clean monoclinic HfO2(001) surface, surface O atom (bonded to 2 Hf, and to Si of the adsorbate; 0.2 Å below the adsorbate-free surface's top heavy atom; one of 2 alike) beside intact adsorbed SiCl4, surface concentration Γ = 0.95 nm⁻² | HSE06 ΔSCF on r²SCAN+rVV10 geometries (remark: its lab check passed, but had no case like this; the surface is metastable, as it has a lower form; at best metastable, as a reacted form is lower) | binding energy Eb of the oxygen 1s level with respect to the vacuum level of the surface without adsorbates (calibrated to one measured line) 535.75 eV | EB(O 1s) − EB(substrate O 1s) -0.29 eV